Simulation summary

H_i near SiO₂/4H-SiC on the polar (0001) and (0001̄) faces (model 3), 2.3 Å into the 4H-SiC from interface 2, the C face, (000-1), of 4H-SiC against SiO2, bonded to 1 C at charge +1, bonded to 3 Si at charge -1 by TASK (remark: one site in one model; shallow levels aren't counted; its depth differs with its charge) → stable charge state at the VBM of 4H-SiC 1 e, stable charge q for a Fermi energy at the 4H-SiC conduction-band edge -1 e